DFT results

Within r2SCAN+rVV10, substitutional iron on the rhodium site in Ga2 Li1 Rh1 [Fm$\bar{3}$m, cubic] (1 in 8) (remark: doubtful) is found to have a total spin moment m$_s$ of the cell of 1.869 Bohr magnetons.
Within OFR2, W substituting for Mo (14-fold site) in Mo4Cr3 [Cmmm] (1 in 16) (remark: doubtful: it includes the strain energy of another functional's geometry) is found to have a ΔE$_{sub}$ of 0.02 eV.
Within GGA-PBEsol, the (0001) facet of Au1 Pt2 [P$\bar{3}$m1, trigonal] (20.9 Å film) is found to have a WF of 5.96 eV.
Substitutional antimony on the bismuth site in Bi1 Pt1 Se1 [P2$_1$3, cubic] (1 in 8) was studied in r²SCAN, where its unit-cell edge length a equals 6.492 angstrom, its mean dopant-site bond length (CN = 4) equals 2.667 angstrom and its atomic volume change ΔΩ/Ω$_0$ equals -0.608 %.
Within r²SCAN, ordered Hf$_{0.2}$Ti$_{0.8}$N [Immm, orthorhombic] is found to have a unit-cell edge length a of 3.045 angstrom, a cell length b of 4.308 angstrom, a cell parameter along the c axis of 15.22 angstrom, a density ρ of 7.316 g/cm^3, a ⟨d$_{NN}$⟩ of 2.128 angstrom and a shortest interatomic distance of 2.110 angstrom.
Within GGA-PBEsol, the (010) facet of Cr1 Ga2 Sb2 [Ibam, orthorhombic] (17.5 Å film) is found to have a surface formation energy of 0.50 J/m².
Within LDA, Al2 Mo1 Nb1 [P4mm, tetragonal] is found to have a calculated VBM–CBM gap of 0.00 eV.
Within GGA-PBEsol, neutral scandium on the hafnium site in C4 Hf1 Sc2 Ta1 [P2/m, monoclinic] (32-atom cell, from the pure elements) is found to have an E$_{form}$ of 1.60 eV.